- cesium silver chloride Cs2AgCl4 (No. 139): r²SCAN+rVV10, from the optical spectrum Drude plasma frequency 1.78 eV
- Mg2ZnGa2 intermetallic (No. 43), wavelength: 250, thickness: 10: PBEsol, from the optical spectrum Drude plasma frequency 6.32 eV
- LiMgIn2 intermetallic (No. 25): r²SCAN, from the optical spectrum Drude plasma frequency 7.05 eV
- potassium molybdenum sulfide KMo3S3 (No. 176), wavelength: 633, thickness: 10: PBEsol, from the optical spectrum Drude plasma frequency 1.83 eV